Simulation summary

Crystal & Symmetry & Case & Functional & Remark & Result \\
\hline
TiGeSi(001) & P2/c, no. 13 & 12.1 Å film & DFT (PBE) & - & electronic density of states near the Fermi level (within about 0.2 eV) 0.593 states/eV per atom \\
Ag & Fm-3m & (001) surface, 16.0 Å film & DFT (PBE) & - & electronic density of states near the Fermi level (within about 0.2 eV) 0.253 states/eV per atom \\
Ti2CSi & Pmc21 & - & DFT (r2SCAN) & - & electronic density of states near the Fermi level (within about 0.2 eV) 0.226 states/eV per atom \\
InBi & P4/nmm & (100) surface, 12.2 Å film & PBE+D4 & doubtful & electronic density of states near the Fermi level (within about 0.2 eV) 0.488 states/eV per atom \\
TiO & P-62m & (10-10) surface, 15.6 Å film & DFT (r2SCAN) & - & electronic density of states near the Fermi level (within about 0.2 eV) 0.348 states/eV per atom \\
Ti$_4$C$_3$N(11$\bar{2}$0) & R$\bar{3}$m, no. 166 & 6.0 Å film & BLYP & - & electronic density of states near the Fermi level (within about 0.2 eV) 0.467 states/eV per atom \\
MoPt2-type VPt$_2$(001) & - & 16.9 Å film & r2SCAN+rVV10 & - & electronic density of states near the Fermi level (within about 0.2 eV) 0.996 states/eV per atom \\
Ta3Ti & Fm-3m & - & DFT (r2SCAN) & - & electronic density of states near the Fermi level (within about 0.2 eV) 1.636 states/eV per atom; avg. Fermi velocity v$_F$ 4.301 10⁵ m/s \\
HfZrN$_2$ & C2/m, no. 12 & - & DFT (PBE) & - & electronic density of states near the Fermi level (within about 0.2 eV) 0.262 states/eV per atom; Hill shear modulus 152.7 GPa; isotropic Young's modulus in the Voigt–Reuss–Hill (VRH) scheme 381.2 GPa; Poisson's ratio (Voigt–Reuss–Hill average) 0.248; longitudinal wave speed c$_L$ in a polycrystal 6.639 km/s; shear sound speed (polycrystalline) 3.843 km/s \\
TaMoSe$_4$ & C2/m, no. 12 & 2D sheet, 1 layer & DFT (r2SCAN) & - & electronic density of states near the Fermi level (within about 0.2 eV) 0.541 states/eV per atom \\
PtFe(10$\bar{1}$0) & R$\bar{3}$m, no. 166 & 5.5 Å film & DFT (PBE) & - & electronic density of states near the Fermi level (within about 0.2 eV) 0.996 states/eV per atom; spin polarisation near the Fermi level -59.83 %; highest spin moment of any atom 3.086 Bohr magnetons \\
CuO(101) & P4$_2$/mmc, no. 131 & 12.6 Å film & DFT (PBE) & - & electronic density of states near the Fermi level (within about 0.2 eV) 0.604 states/eV per atom \\